Calculated properties

Compound & Symmetry & System & Method & Mean separation between the doped site and its nearest neighbour (NN) [angstrom] & Relative change in volume per atom [%] \\
\hline
SnSiO$_4$ & Cmmm & O-site Br (3-fold site), 1 out of 16 & DFT (r2SCAN) & 2.286 & 12.50 \\